DFT results

## Ta3W2Mo3 (Immm), +1.6% uniaxial strain along [010]
OFR2 results
average DOS within approximately ±0.2 eV of the Fermi level: 0.477 states/eV per atom

## TiNi$_2$Pt (P4/mmm)
r²SCAN results
average DOS within approximately ±0.2 eV of the Fermi level: 0.289 states/eV per atom
average v$_F$: 2.618 10⁵ m/s
shear modulus (VRH average): 115.3 GPa
Young's modulus (Voigt–Reuss–Hill average): 295.8 GPa
elastic tensor component C$_{11}$: 347.6 GPa
elastic tensor component C$_{12}$: 175.7 GPa

## Zr$_3$Co$_2$Ga$_3$ (P$\bar{6}$2m)
vdW-DF-C09 results
average DOS within approximately ±0.2 eV of the Fermi level: 0.574 states/eV per atom

## Mg$_7$Tl (P$\bar{6}$m2)
HSE results
average DOS within approximately ±0.2 eV of the Fermi level: 0.299 states/eV per atom